1. Al2CoSO8 (space group Cmmm): DFT-r2SCAN volume per atom 8 Å³ per atom
2. Ce2MoO6 (space group I-42m): DFT-PBEsol volume per atom 15 Å³ per atom
3. Tl3ScC3 (space group P63/mmc): r2SCAN+rVV10 volume per atom 17 Å³ per atom
4. ZnPd3Mg4 (space group R-3m): PET-OMat-S (machine-learned potential) volume per atom 17 Å³ per atom